Calculated properties

At the DFT-r2SCAN level, CaZn$_7$O$_{12}$ in Im$\bar{3}$ shows a mean density of states in a window of roughly ±0.4 eV centred on E$_F$ of 0.706 states/eV per atom.
At the LAK level, VCoSi in Pnma shows a mean density of states in a window of roughly ±0.4 eV centred on E$_F$ of 0.559 states/eV per atom.
According to rVV10, HfNbS$_4$ in P$\bar{3}$m1 has a mean density of states in a window of roughly ±0.4 eV centred on E$_F$ of 0.378 states/eV per atom.
According to DFT-r2SCAN, Cr$_4$Al$_{11}$ in P$\bar{1}$ (12 GPa) (remark: doubtful: the cells may differ in a second way, such as a distortion that only some of them made, so their differences needn't come from the stated change) has a mean density of states in a window of roughly ±0.4 eV centred on E$_F$ of 0.386 states/eV per atom, a spin polarization near the Fermi level of -23.25 % and a highest spin magnetic moment among all atomic sites of 0.983 μB.
At the DFT-HSE06 level, Mo$_4$ZrSTe$_9$ in Cm shows a mean density of states in a window of roughly ±0.4 eV centred on E$_F$ of 0.216 states/eV per atom.
At the r2SCAN+D3(BJ) level, NbSe$_3$ in P$\bar{1}$ (with the lattice vectors of NbS$_3$) (remark: doubtful) shows a mean density of states in a window of roughly ±0.4 eV centred on E$_F$ of 0.246 states/eV per atom.
According to DFT-PBEsol, Pd$_8$Si$_2$Bi in C2/m has a mean density of states in a window of roughly ±0.4 eV centred on E$_F$ of 0.397 states/eV per atom.
At the DFT-HSE06 level, Pd2Cu13 in P-1 (+3% biaxial strain in the (001) plane) shows a mean density of states in a window of roughly ±0.4 eV centred on E$_F$ of 0.232 states/eV per atom.
According to DFT-r2SCAN, Zr3Pd4Sb2As2 in I-42m (on the lattice of Zr3Ni4Sb2As2) has a mean density of states in a window of roughly ±0.4 eV centred on E$_F$ of 0.328 states/eV per atom.
According to HISS, NbB in Pnma has a mean density of states in a window of roughly ±0.4 eV centred on E$_F$ of 0.168 states/eV per atom.
At the DFT-r2SCAN level, VSn$_4$ in I$\bar{4}$2m (under uniaxial strain of +1% in the [100] direction) shows a mean density of states in a window of roughly ±0.4 eV centred on E$_F$ of 0.397 states/eV per atom.
At the LAK level, NbMo$_2$CrN$_4$ in P3m1 (P3m1-ordered, unlike-pair fraction 14%) shows a mean density of states in a window of roughly ±0.4 eV centred on E$_F$ of 0.548 states/eV per atom.
At the r2SCAN+D3(BJ) level, TaPt$_3$Se$_8$ in C2/m (under uniaxial strain of -0.8% in the [001] direction) shows a mean density of states in a window of roughly ±0.4 eV centred on E$_F$ of 0.258 states/eV per atom, a total energy per atom referenced to zero strain of 0.438 meV/atom and a uniaxial normal stress (compression negative) of -0.829 GPa.
According to DFT (LDA), MnAg$_3$Se$_4$ in I$\bar{4}$2m (spin-restricted) has a mean density of states in a window of roughly ±0.4 eV centred on E$_F$ of 0.656 states/eV per atom.
According to DFT-PBEsol, Fe$_2$Pt$_2$Pd$_5$ in C2/m (FM state) has a mean density of states in a window of roughly ±0.4 eV centred on E$_F$ of 0.969 states/eV per atom, a spin polarization near the Fermi level of -16.04 % and a highest spin magnetic moment among all atomic sites of 3.135 μB.
At the rev-vdW-DF2 level, P in Cmme shows a mean density of states in a window of roughly ±0.4 eV centred on E$_F$ of 0.467 states/eV per atom.